Computed values

Calculations on Si on Se's site in γ-InSe (R3m) (on the 3a site with 3 In neighbours at a mean 2.65 Å) with DD-RSH-CAM yield a d<sub>NN</sub>(Si–In) at q = 0 of 2.54 Å, a Si displacement from the ideal lattice site, charge state 0 of 0.19 Å, a d<sub>NN</sub>(Si–In) at q = -1 of 2.55 Å, a Si displacement from the ideal lattice site, charge state -1 of 0.13 Å, a d<sub>NN</sub>(Si–In) at q = -2 of 2.57 Å and a Si displacement from the ideal lattice site, charge state -2 of 0.48 Å.